First-principles data

Q: What does GGA-PBEsol give for the Si(As) defect (site 1 of 3) in Ga5PAs3Sb [R3m] (site fraction 1/12) (remark: doubtful: the moment doesn't fit the electron count, so bands are partly filled on this k-mesh)?
A: The net magnetic moment of the simulation cell (spin only) is 0.514 μ_B and the maximum site-projected spin moment is 0.043 μ_B.

Q: What does GGA-PBEsol give for the Cu(i)^× defect in Zn4SSe3 [P3m1] (32-atom supercell) (remark: doubtful: the moment doesn't fit the electron count, so bands are partly filled on this k-mesh)?
A: The net magnetic moment of the simulation cell (spin only) is 0.667 μ_B and the maximum site-projected spin moment is 0.113 μ_B.